{"compound": "Mg23SnW7MoO48", "space_group": "P1", "method": "r2SCANh", "net moment [μB/atom]": 0.0}